tetragonal ordered In0.5Al0.5Se in I4/mcm, No. 140 by DFT-HSE06 → theoretical direct band gap 0.32 eV
Cu2InGaS4 in I-4 by DFT-r2SCAN → shear modulus μ 32 GPa, elastic modulus (E) 85 GPa
monoclinic Ba2In2Bi3 in C2/m, No. 12 by r2SCAN+rVV10 → shear modulus μ 13 GPa, elastic modulus (E) 35 GPa
tetragonal KIn4 in I4/mmm, No. 139 by r2SCAN+rVV10 → V/N 29.3 Å³/atom
Ta2Cr2C3 in C2/m by DFT-PBEsol → ΔEf -0.47 eV/atom
monoclinic FeMo17N36 in Cm, No. 8 by DFT-r2SCAN → V/N 9.4 Å³/atom
orthorhombic Na2Pd3O4 in Immm, No. 71 by DD-r2SCANH with spin-orbit coupling → Eg^dir − Eg (DD-r2SCANH) 0.00 eV
hexagonal Ba3MgSb2O9 in P63/mmc, No. 194, (11-20) slab by DFT-r2SCAN → surface energy γ 1.05 J/m²
orthorhombic Rh3Zn2Ga in Cmmm, No. 65, (010) slab by RPA, on RPBE's structures → RPA adsorption energy of H -0.62 eV
monoclinic Tl2Cu2Hf3Se8 in C2/m, No. 12 by DFT-HSE06 → theoretical direct band gap 1.41 eV
hexagonal ZrMoN2 in P63/mmc, No. 194 by DFT-HSE06 → theoretical VBM–CBM gap 0.00 eV
ScIr7 in Fm-3m by DFT-r2SCAN → V/N 14.5 Å³/atom